DFT results

Calculations on C on O's site in alpha-Al2O3 (R-3c) (net spin 2 μB at charge 0 and 1 μB at charge -1) with HISS (remark: such barriers missed their lab check, and real ones can be far lower) yield a classical capture barrier from the configuration-coordinate curves (electron capture at charge 0) of 1.99 eV, a Marcus capture barrier (electron capture at charge 0) of 1.96 eV and a Marcus capture barrier (hole capture at charge -1) of 1.35 eV.

Calculations on a Ga atom occupying a Mg lattice site neighboring a F atom occupying an O lattice site (GaMg–FO) in MgO (charge 0, atom: Ga with 5 O at 2.10 to 2.29 Å and 1 F at 2.55 Å, part of the defect) with r2SCAN ΔSCF (remark: such values missed their lab check, which had only other elements) yield a core-level Ga 2p binding-energy shift (relative to Ga on Mg's site at charge +1) of -1.98 eV, an initial-state part of the Ga 2p shift (relative to Ga on Mg's site at charge +1) of -1.53 eV and a final-state (screening) part of the Ga 2p shift (relative to Ga on Mg's site at charge +1) of -0.45 eV.

Calculations on an O vacancy defect neighboring a Zr atom occupying a Si lattice site (VO–ZrSi) in quartz (O2Si) (P3_221) (total magnetic moment 0 μB for q = +2 and 1 μB for q = +1, metastable configuration at q = +2) with HISS (remark: one charge is never the lowest (negative U); one vibration describes it poorly; such values missed their lab check) yield a Huang Rhys factor (charge +2, from the geometry of charge +1) of 68, an effective phonon energy (charge +2, along the +2/+1 configuration coordinate) of 55 meV, a Huang Rhys factor (charge +1, from the geometry of charge +2) of 40, an effective phonon energy (charge +1, along the +2/+1 configuration coordinate) of 31 meV and an emission width at 0 K (electron capture at charge +2) of 0.49 eV.

Calculations on the surface reaction CH3CH2OH* → CH3CH2O* + H* over Ru(0001) at a chd coverage of 1.9 per nm² (1.59 nm² cell, chd: 1,3-cyclohexadiene) with r2SCAN+rVV10//rev-vdW-DF2 (remark: not checked against measurements) yield a reaction energy (each species adsorbed separately) of -0.91 eV.

Calculations on a C atom (bonded to 3 H and Ga) of intact adsorbed GaMe3 on pristine W(110) (at a coverage of 0.88/nm²) with r2SCAN+rVV10 (remark: at best metastable, as a reacted form is lower) yield a bond length C-H of 1.09 Å, a bond length C-Ga of 1.98 Å and a height above the adsorbate-free surface's top heavy atom of 3.6 Å.

With HSE06 on r2SCAN+rVV10 geometries, we obtain for a substrate-free ZrO2 film 5 cation layers thick, cut parallel to the (001) plane of the tetragonal P42/nmc crystal (hkl relative to a 3.6 Å × 3.6 Å × 5.2 Å cell, unpassivated) (remark: not checked against measurements; it may have no barrier to the lower form; only metastable) a surface energy (mean of both faces) of 1.27 J/m², an energy relative to the bulk monoclinic (P21/c) phase of 504.2 meV per cation and a magnitude of the difference between its faces' vacuum levels of 0.01 eV.

With r2SCAN ΔSCF, we obtain for a Zn atom (neighbours O at 1.87, 1.94, 2.00 and 2.04 Å; nearest metal Ga at 3.04 Å) in amorphous Ga-Zn oxide (Ga:Zn = 2:1) (defect-free, quenched sample 6) (remark: not checked against measurements; a learned potential made the glass) a core-level Zn 2p binding-energy shift (relative to its element's mean in the defect-free film) of -0.22 eV.

With harmonic transition-state theory on optB88-vdW//rev-vdW-DF2, we obtain for Cl elimination from adsorbed SiH2Cl2 to adsorbed SiH2Cl on Si-terminated PtSi(011) (lattice axes b < a < c) carrying 17.7 Pt/nm² (supercell area of 1.58 nm²) (remark: the same calculation in rev-vdW-DF2 missed its lab check on clean surfaces' barriers; the path may rise further; only an estimate, as no saddle converged; further bonds break past the saddle) a log10 of the reaction probability per collision from the gas (300 °C) of 0.0.